DFT results

| compound | symmetry | system | method | remark | result |
|---|---|---|---|---|---|
| gas-phase dissociative electron attachment e⁻ + ZrCp(OH)3 → ZrCp(OH)2 + OH⁻ | - | - | B2GP-PLYP-D3(BJ)//ωB97X-D3(BJ) | not checked against measurements | Eth (thermochemical, 0 K) 3.32 eV |
| C1 Zr1 | Fm-3m | (111) CTB centred on an anion layer | LDA on r²SCAN geometries | not checked against measurements | planar fault energy 2034 mJ/m² |